Compound & Space group & System & Method & Density of states within about 0.2 eV of the Fermi energy [states/eV per atom] \\
\hline
Ag4Sn & I4/m & (101) surface, 10.6 Å film & DFT-LDA & 0.297 \\